{"compound": "hafnon (HfSiO4)", "system": "S hopping between interstitial positions, path: the lowest for long-range travel along one line, charge +2", "method": "HSE06 hybrid DFT", "remark": "not checked against measurements", "minimum eigenvalue of ΔPij = Pij(saddle) − ⟨Pij(ground state)⟩, averaged over orientations, P being the elastic dipole tensor (positive for expansion) [eV]": -9.3, "intermediate principal value of the saddle-point elastic dipole tensor relative to the orientation-averaged ground state (positive = expansive) [eV]": 6.8, "largest principal value of the saddle-point elastic dipole tensor relative to the orientationally averaged ground-state dipole tensor (positive for lattice expansion) [eV]": 11.2}
{"compound": "bilayer of HfSSe (S-Hf-Se from the bottom) on HfS2 in AbC AcB stacking", "system": "sites lettered from the bottom, anions in capitals, strained to a common lattice", "method": "optB86b-vdW", "remark": "not checked against measurements; sensitive to the choice of valence shells", "vertical distance between the nearest atomic planes of adjacent layers [Å]": 3.029}
{"compound": "SiO2/4H-SiC(11-20) system with nitrogen incorporation", "system": "Si atom (bonded to 3 O at 1.60 to 1.66 Å and 1 C at 1.91 Å; 4.6 Å from the defect's centre; 0.8 Å into the amorphous SiO2 from the interface) at interstitial H (charge +1; at the interface) in a stack", "method": "r²SCAN ΔSCF on HSE06 geometries", "remark": "atoms' shifts narrowly missed their lab check; one small model of the interface; the frozen core made Si's shifts 12% too large in test molecules; includes this model's interface dipole", "Si 2p XPS chemical shift from the mean binding energy in the defect-free 4H-SiC interior [eV]": 2.45}
{"compound": "reactant complex of the gas-phase ligand exchange Hf(N(CH3)2)3Cp + Al(CH3)3 → Hf(N(CH3)2)2(CH3)Cp + Al(N(CH3)2)(CH3)2", "system": "singlet", "method": "ωB97X-D3(BJ)", "entropy with respect to the infinitely separated reactants (298 K, 1 bar) [J/(mol K)]": -228.2, "sum of Hirshfeld atomic charges Σq over the fragment from reactant 1 [e]": 0.35}
{"compound": "Al(C2H5)2(hfac) adsorbed on Al/Cu-terminated θ-CuAl2(101)", "system": "hfac: hexafluoroacetylacetonate", "method": "optB88-vdW//rev-vdW-DF2", "remark": "the same calculation in rev-vdW-DF2 missed its lab check on binding energies", "Gibbs free energy change on adsorption (harmonic) at 200 °C and 10 Pa [eV]": -0.48, "Gibbs free energy change on adsorption (harmonic) at 300 °C and 10 Pa [eV]": -0.15, "Gibbs free energy change on adsorption (harmonic) at 400 °C and 10 Pa [eV]": 0.18}
{"compound": "TaN", "space_group": "P-62m", "system": "Al migration by the vacancy mechanism, on Ta's site, paired with a vacancy of Ta, rich limits set by the pure elements or spontaneous vacancies, ignoring other compounds", "method": "r2SCAN meta-GGA", "remark": "this method missed its lab check; may not be converged with the cell's size; diffusion in real samples may be far faster", "diffusion activation energy at the equilibrium vacancy concentration under Ta-rich conditions [eV]": 6.83, "diffusion activation energy at the equilibrium vacancy concentration under N-rich conditions [eV]": 4.13}
{"compound": "HF2⁻ attack on SiH(SiH3)2–Cl (molecular model of silicon after a halogen etch) in water with rupture of the Si–Cl bond", "system": "3 further explicit waters, etchant at 1 mol/L, associative path", "method": "LC-ωPBE-D3(BJ)/SMD//B3LYP-D4", "remark": "this method missed its lab check; no saddle was found, so a constrained structure stands in for it", "Gibbs free energy change ΔG on going from the separated reactants to the second TS (Si–Cl scission) at 25 °C [kJ mol⁻¹]": 2.9}
{"compound": "Ti atom dissolved interstitially in amorphous HfSiO4", "system": "mean over cells' lowest sites", "method": "DD-PBE0 on r²SCAN geometries", "remark": "not checked against measurements; a learned potential made the glass", "(4+/3+) defect level above the top of the valence band [eV]": 2.99}